DFT results

1. ordered SnS0.25Se0.25Te0.5 (R3m), biaxially strained by +1.2% in the (11-20) plane: HSE06 computed energy gap 0.3 eV
2. Si2ClF5 (I4mm): SevenNet-0 (machine-learned potential) (remark: doubtful: it relaxed to a cell whose proportions differ from the given one's by over 8%) V/N 23 Å^3/atom
3. Si3Sb4 (Fd-3m): MS1 formation enthalpy 0.5 eV atom⁻¹
4. ordered Cd0.75Zn0.25Te0.75S0.25 (Pmm2), uniaxially strained by -2% along [001]: HSE06 (remark: without LO-TO splitting) top zone-centre optical mode 260 1/cm
5. BiY2KO6 (R3), 8 GPa: r²SCAN+D3(BJ) static k value 10
6. BaY2O4 (Cmcm): PBEsol bulk modulus B0 124 GPa
7. AgLaMgNa (F-43m): r2SCAN V/N 27 Å^3/atom
8. La2AuAl7 (P4mm): HSE06 (remark: without LO-TO splitting) top zone-centre optical mode 398 1/cm